Crystal; Space group; Case; Functional; Result
(110) Ti4CoZn3 surface; No. 123; 6.4 Å thick film; HSE; calculated band gap 0.00 eV
ordered Ta0.5Nb0.5C; No. 129; -; r²SCAN; "lattice constant a 3.165 Å; lattice constant c 8.926 Å"